Calculated properties

## HfSeH2 in R3m, neutral H vacancy (site 2 of 2), 32-atom cell, from the pure elements
LDA results
remark: doubtful: it includes the strain energy of another functional's geometry
formation enthalpy: 0.8 eV

## Ag2HgGeS3Te in Cm, #8
PBEsol results
cell volume per atom: 24 Å^3/atom

## zinc(II) sulfide (ZnS) in P3m1, #156, Ca_{Zn} (site 1 of 8), 1/24 substitution
r2SCAN results
a: 3.832 angstrom
unit-cell parameter c: 25.13 angstrom
avg. dopant–NN distance (4 neighbors): 2.629 angstrom
ΔV_atom/V_atom: 2.049 %

## Rb2MoO2S2 in C2/c, #15, (001) surface, 12.7-Å-thick slab
optB88-vdW results
valence band maximum below the vacuum level: 5.8 eV